First-principles data

Calculations on Cl on O's site next to Ga on Zr's site in monoclinic ZrO2 in P21/c (charge -1, spin 1/2, on the O site with 3 Zr at a mean 2.09 Å, about C1 symmetry, nucleus: Zr with 7 O at 2.05 to 2.30 Å, 5.64 Å from the atom with the most spin) with PBEsol on HSE06 geometries (remark: hardly checked against measurements for such a metal; this charge is never the stable one; the orbital term is left out, and may be large; the isotropic part lacks core polarization) yield an axial hyperfine parameter b of ⁹¹Zr (defined by A∥ = a + 2b) of 0.56 MHz.
Calculations on Si on Hf's site next to Si on Hf's site in HfZrO4 in Pc (polar orthorhombic phase, Hf and Zr in alternate (001) planes, charge +1, spin 1/2, about C1 symmetry, nucleus: Zr with 7 O at 2.09 to 2.29 Å, 3.7 Å from the atom with the most spin) with r²SCAN on HSE06 geometries (remark: a lower, rearranged state exists; the isotropic part lacks core polarization; in a test radical the isotropic part was over 25% off the all-electron value) yield an axial hyperfine parameter b of ⁹¹Zr (defined by A∥ = a + 2b) of -0.33 MHz.